Simulation summary

| Compound | Symmetry | Case | Method | Remark | Result |
|---|---|---|---|---|---|
| the reaction C2H6* → 2 CH3* on Si-terminated MnP-type RhSi(011) (axes b < a < c) | - | - | RPBE//rev-vdW-DF2 | not checked against measurements | reaction energy for separately adsorbed reactants and products -0.74 eV |
| amorphous In-Zn-O with In:Zn = 1:2 | - | In atom (bonded to 6 O at 2.07 to 2.60 Å), pristine structure from quench run 1 | DFT (r2SCAN) | such values missed their lab check, which had only other elements; a learned potential made the glass | ¹¹⁵In NMR quadrupolar coupling parameter C_Q 348 MHz; asymmetry parameter η of the electric field gradient tensor 0.42 |
| a-InGaZnO₄ cooled at a rate of 270 × 10¹² K/s | - | In atom (with a share of the trapped electrons; neighbours O at 2.09, 2.23, 2.31 and 2.59 Å; nearest metal Zn at 2.50 Å; 4.33 Å from the defect) at interstitial H (charge -1; as a hydroxyl; nearest metals Ga at 2.5 Å, Zn at 2.6 Å, Ga at 2.6 Å, In at 2.8 Å and Ga at 3.0 Å) | DFT (r2SCAN) | such values missed their lab check, which had only other elements; a learned potential made the glass; metals trap two of the electrons, and in HSE06 such forms are almost never as stable as charge +1; includes a lasting rearrangement of the glass | ¹¹⁵In NMR quadrupolar coupling parameter C_Q -467 MHz; asymmetry parameter η of the electric field gradient tensor 0.18 |
| threefold-coordinated Si atom bonded to two N and one O, close to the Si₄O₅N₂/Si(001) interface | - | 4.1 Å into the amorphous Si4O5N2 from interface 1, total charge 0, reaction: Si-F + H2O → Si-OH + HF | r2SCAN+rVV10 | one path at one site in one model; an end point may not be fully relaxed; not checked against measurements | forward energy barrier 1.73 eV |
| amorphous In-Ga-Zn-O (In:Ga:Zn = 4:1:1) | - | O atom (bonded to 4 In; 3.18 Å from the defect) at an O vacancy holding two H (charge +2; as one H on metal and a hydroxyl; the missing O was bonded to 4 In; nearest metals In at 2.1 Å, In at 2.2 Å, In at 2.3 Å, In at 2.7 Å and In at 3.6 Å) | HSE06 on r2SCAN geometries | such values missed their lab check; a learned potential made the glass; includes a lasting rearrangement of the glass | ¹⁷O quadrupole coupling C_Q (eQV_zz/h) -2.63 MHz |
| HfZrO₄ (HZO) | Pc, monoclinic | Al replacing Hf (Al_{Hf}), polar orthorhombic phase, Hf and Zr in alternate (001) planes, charge +1, spin 1, about C1 symmetry, nucleus: Zr with 7 O at 2.04 to 2.29 Å, 3.8 Å from the atom with the most spin | DD-PBE0 on HSE06 geometries | a lower, rearranged state exists; the isotropic part lacks core polarization | axial hyperfine parameter b of ⁹¹Zr (defined by A∥ = a + 2b) -0.20 MHz |
| aqueous oxidation of the Si-Si bond of SiH(OSiH3)(SiH3)-SiH3 (a cluster model of silicon's native oxide) by H2O2 | - | 3 extra explicit H2O, [etchant] = 1 M, multistep oxidation pathway | ωB97M-V/SMD//B3LYP-D4 | this method missed its lab check; the change with temperature is unreliable | Gibbs energy of activation at 80 °C taken as the largest increase from the reactants or any preceding minimum 105.6 kJ/mol; log₁₀(k_TST/s⁻¹) per bond (80 °C, [etchant] = 1 M) -2.7 |
| CHCCCH₂CHCO* → CHCCCH₂CHC* + O* on Rh(211) | - | - | harmonic transition-state theory on r2SCAN+rVV10//rev-vdW-DF2 | the same calculation in rev-vdW-DF2 missed its lab check on barriers; the slab's lower magnetic state isn't used | log10 kf(200 °C) in s⁻¹ 3.5; log10 kf(300 °C) in s⁻¹ 5.0; log10 kf(400 °C) in s⁻¹ 6.0; lg(k_rev/s⁻¹) at 300 °C, site-normalised, unit coverages 1.1 |
| the aqueous cleavage of the Si-O bond of SiF3-OH by water | - | 3 further explicit waters, in pure water, associative path | PBE0-D3(BJ)/SMD//B3LYP-D4 | this method missed its lab check | Gibbs free energy of the fourth transition state (Si-O bond cleavage) relative to the separated reactants at 25 °C 23.0 kJ/mol; ΔGPC relative to isolated reactants (T = 25 °C) 3.3 kJ/mol |
| zinc-blende InP | F-43m | Ag on In's site | DD-RSH-CAM | may be too deep; less sure for a partly filled d or f shell | (0/-1) level relative to the valence band maximum 0.39 eV; (0/-1) level's depth below the conduction band minimum 1.06 eV; (-1/-2) level relative to the valence band maximum 0.79 eV; (-1/-2) level's depth below the conduction band minimum 0.66 eV |
| amorphous In₂O₃ | - | hydroxyl's O at interstitial H (charge +1) | r2SCAN ΔSCF | a learned potential made the glass; without the cell's charged background, about 0.2 eV higher per unit of positive charge; some sites aren't minima in HSE06; some sites include a lasting rearrangement of the glass | mean O 1s binding energy of 16 sites minus that of all O atoms in the defect-free film 1.62 eV; ΔBE(O 1s) relative to the O mean in the defect-free film (min of 16 sites) 0.90 eV; highest O 1s core-level shift among 16 sites, relative to the mean O 1s binding energy of the defect-free film 2.35 eV; ΔEB(O 1s) relative to the O average in the defect-free film (mean of the 4 sites coordinated to 2 In) 1.37 eV; ΔEB(O 1s) relative to the O average in the defect-free film (mean of the 11 sites coordinated to 3 In) 1.72 eV |
| Al₃Ni₅ | Cmmm, orthorhombic | Al–vacancy pair on the Ni sublattice, axes labelled so that a is shorter than b | PBEsol + transition-state theory with r2SCAN vibrations | the same calculation in r2SCAN missed its lab check on diffusion in compounds; a lower path may exist | base-10 logarithm of the b-axis defect diffusivity in cm²/s at 300 °C -21.3 |